Computed values

Ge dangling bond with two Ge and one O back bonds near the Ge(001)/GeO₂ interface, 0.9 Å into the Ge from interface 1, total charge 0, reaction: Ge-H + H′2 → Ge-H′ + HH′ by r²SCAN (remark: one path at one site in one model; an end point may not be fully relaxed; the path dips below its end; not checked against measurements) -> reaction energy -0.19 eV
gaseous PtCl3⁻, singlet, anion of: platinum trichloride by B2GP-PLYP-D3(BJ)//ωB97X-D3(BJ) -> electronic energy of the triplet state with respect to the singlet state 0.46 eV
amorphous SiO2 with 4.1 OH per nm², reaction O-H* + Si3H8 → O-SiH(SiH3)2* + H2, 1.45 nm² cell by HSE06-D3(BJ)//r2SCAN+rVV10 (remark: not checked against measurements; one patch of a glass that a learned potential made; the slab has a lower form) -> E(adsorbed products) − E(separated reactants) -1.09 eV, reaction energy between isolated reactants and isolated products -1.02 eV, ΔE_des (gaseous product) 0.06 eV
the reaction SiI3N(C(CH3)(NCH3))(CH3)* → SiI2N(C(CH3)(NCH3))(CH3)* + I* on Si-terminated NiSi2(111) by optB88-vdW//rev-vdW-DF2 (remark: the same calculation in rev-vdW-DF2 missed its lab check; the top lies below the separated reactants or products) -> saddle-point energy with respect to the gaseous reactant -0.86 eV
amorphous In-Ga-Zn oxide (In:Ga:Zn = 1:3:6), Zn atom (bonded to 4 O; 3.89 Å from the defect) at interstitial H (charge +1; as a hydroxyl; nearest metals Ga at 2.4 Å, Zn at 2.6 Å, Zn at 2.7 Å, Zn at 2.8 Å and Ga at 3.2 Å) by LAK on r2SCAN geometries (remark: such values missed their lab check; a learned potential made the glass) -> ⁶⁷Zn NQCC (C_Q) 16.0 MHz
Ta(N(CH₃)₂)4 on Si-terminated TaSi₂(101̄2) by rev-vdW-DF2 -> q_ads (Bader) -0.46 e, ΔΦ (after minus before adsorption) at one adsorbate per 2.04 nm² -1.37 eV, highest harmonic wavenumber of the adsorbate 3061 cm-1
amorphous TiO2 with 4.1 OH per nm², tricarbonyl(cycloheptatriene)molybdenum adsorbed, 1.46 nm² cell by ωB97M-V//r2SCAN+rVV10 (remark: not checked against measurements; one patch of a glass that a learned potential made) -> molecular E_ads, negative for exothermic adsorption -1.10 eV
amorphous HfO2 with 6.7 OH per nm², reaction [C4H9S]* + Hf(MeCp)2Me(OMe) → Me* + [C4H9S]Hf(MeCp)2(OMe) (Hf(MeCp)2Me(OMe) = methoxo(methyl)bis(methylcyclopentadienyl)hafnium) at a full inhibitor layer of butanethiol (bound by BuSH + OH* → C4H9S* + H2O; 3.3 per nm²), 1.19 nm² cell by ωB97M-V//r2SCAN+rVV10 (remark: not checked against measurements; one patch of a glass that a learned potential made) -> saddle-point energy relative to the isolated reactants 0.32 eV, transition-state energy relative to the adsorbed state 1.57 eV, E(adsorbed products) − E(separated reactants) -0.07 eV, reaction energy between isolated reactants and isolated products 0.68 eV
electron-impact cracking of TaO₂ gas to TaO⁺ + O + 2e⁻ by B2GP-PLYP-D3(BJ)//ωB97X-D3(BJ) (remark: not checked against measurements) -> 0 K thermochemical limit for the reaction 14.75 eV
gas-phase dissociation ZnH(NMe2) → Zn(NMe2) + H by ωB97M-V//ωB97X-D3(BJ) (remark: not checked against measurements) -> D_0 3.52 eV
the gas-phase reaction PH3 + NH3 → PH2(NH2) + H2 by ωB97M-V//PBE0-D3(BJ) (remark: not checked against measurements) -> enthalpy change of the reaction at 298 K 38.4 kJ/mol, ΔGr at 298 K and 1 bar 42 kJ/mol, ΔGr at 500 K and 1 bar 44 kJ/mol, ΔGr at 700 K and 1 bar 45 kJ/mol
HfCl₄ adsorbed at the bare (100) facet of MgO, adsorbed as the whole molecule, 0.71 per square nanometre by RPA+rSE@PBEsol//r2SCAN+rVV10 (remark: not checked against measurements; a bond of the surface opens) -> E_slab+ads − E_slab − E_ads,free -2.38 eV
Cu single atom on pristine 1H-phase WSe₂ monolayer, free-standing, adsorption site, 81-atom periodic sheet by HSE06+rVV10 on r2SCAN+rVV10 geometries -> HOMO level, with the atom-side vacuum level as zero -4.06 eV, lowest unoccupied level relative to vacuum on the atom side -3.51 eV
GaAs, N_As–Si_As center, charge -1, atom: Si with 4 Ga at 2.37 to 2.42 Å, part of the defect by PBEsol ΔSCF on r2SCAN geometries (remark: such values missed their lab check; one k-point can split like atoms by about 0.3 eV; the frozen core may make Si's shifts 10 to 20% too large; less sure, as charge may have moved towards the hole) -> ΔEB(Si 2p) relative to Si_Ga (q = +1) -2.63 eV
reaction of H₃O⁺(aq) with the AlSb model cluster Al(OH)₂(H₂O)-SbH₂ that hydrolyzes the Al–Sb bond, reactants plus 3 explicit H2O, etchant conc. 1 M, hydrolysis route by PBE0-D3(BJ)/SMD//B3LYP-D4 (remark: this method missed its lab check; the change with temperature is unreliable; the metal has fewer neighbors than in many solids, so may react far more easily than its film; the metal may hold too few waters; ωB97M-V's barriers on metals are below measured ones) -> base-10 logarithm of the per-bond Eyring rate in s⁻¹ at 80 °C and an etchant concentration of 1 mol L⁻¹ 6.5, base-10 logarithm of the per-bond Eyring rate in s⁻¹ at 160 °C and an etchant concentration of 1 mol L⁻¹ 6.5
otherwise H-terminated Si(001)-(2×1) with rebonded SB steps, reaction NH3(g) → NH2* + H* (dissociative adsorption) at two neighbouring rebonded atoms at a step's foot (bare Si and bare Si), lateral cell area of 4.73 nm² by r2SCAN+rVV10 (remark: not checked against measurements) -> precursor-state adsorption energy before reaction (negative = bound) -1.32 eV, reaction energy from separated reactants to product -2.55 eV
an isolated pair of neutral Kr and Zr atoms, lowest electronic state found, head-on collision, by centre-of-mass energy by scalar-relativistic Hartree-Fock (remark: not checked against measurements) -> r_min at 1 eV 2.551 Å, r_min at 3 eV 2.219 Å, r_min at 10 eV 1.861 Å, r_min at 30 eV 1.531 Å, r_min at 100 eV 1.188 Å, r_min at 300 eV 0.899 Å
the gas-phase protolysis Mo(N(CH3)2)4 + CH3OH → Mo(N(CH3)2)3(CH3O) + HN(CH3)2 by transition-state theory with Eckart tunneling on ωB97M-V//ωB97X-D3(BJ) (remark: this method missed its lab check on rates) -> base-10 logarithm of the high-pressure-limit probability of reaction per collision at 100 °C -6.8, base-10 logarithm of the high-pressure-limit probability of reaction per collision at 200 °C -6.5, base-10 logarithm of the high-pressure-limit probability of reaction per collision at 300 °C -6.3, base-10 logarithm of the high-pressure-limit probability of reaction per collision at 400 °C -6.0
dissociation of adsorbed SiFN(CH₃)₂ into adsorbed N(CH₃)₂ and SiF on the Si-terminated (112) surface of tetragonal MoSi₂ by optB88-vdW//rev-vdW-DF2 (remark: not checked against measurements; the surface itself rearranges) -> reaction energy at infinite separation of the adsorbed species 0.23 eV
amorphous InGaZnO4, Ga atom (bonded to 4 O; to 5 O without the defect; 2.43 Å from the defect) at an O vacancy (charge 0; the missing O was bonded to 3 In and 1 Ga; nearest metals In at 1.8 Å, In at 2.0 Å, In at 2.2 Å, Ga at 2.4 Å and Ga at 3.3 Å) by r²SCAN (remark: not checked against measurements; a learned potential made the glass; with the core hole its sign may differ) -> initial-state ΔBE(Ga 1s) vs. the Ga mean in the defect-free film 0.12 eV, Ga 1s binding energy shift in the initial-state approximation, relative to the same atom without the defect 0.23 eV
gaseous GeMe3(OtBu)⁺, doublet, cation of: (tert-butoxy)trimethylgermane by ωB97X-D3(BJ) -> vibrational zero-point energy 6.422 eV
the reaction Ti(NH2)F4* → Ti(HF)(NH)F3* on N/Ti-terminated TiN(100) by harmonic transition-state theory on RPBE//rev-vdW-DF2 (remark: no saddle, and the path may rise further) -> log10 of the forward rate constant in s⁻¹ at 200 °C -3.5, log10 of the forward rate constant in s⁻¹ at 300 °C -0.7, log10 of the forward rate constant in s⁻¹ at 400 °C 1.3, log10 of the reverse rate constant in s⁻¹ at 300 °C 12.8
CH2 adsorbed on Co/Si-terminated CoSi(100) by rev-vdW-DF2 -> shortest interfacial C–Si bond, adsorbate C to surface Si 1.86 Å, shortest interfacial C–Co bond, adsorbate C to surface Co 1.99 Å, C-H bond length of the adsorbed species 1.10 Å
annealed O adlayer on CsCl-type NiAl(110), randomly deposited, areal density 7.5 atoms/nm², mean over 2 configurations, 93 Å² surface unit cell by PBEsol + Boltzmann transport (remark: the same calculation in r2SCAN missed its lab check on pure metals) -> diffuse scattering fraction 1 - p (0 for specular scattering) 0.879, surface-scattering contribution to the resistivity–thickness product per surface, thick-film limit, averaged over current directions 12.10 μΩ cm nm, thickness-normalized surface resistivity contribution, Δρ·t per surface, thick film, [001] current direction 8.41 μΩ cm nm, thickness-normalized surface resistivity contribution, Δρ·t per surface, thick film, [11̄0] current direction 15.82 μΩ cm nm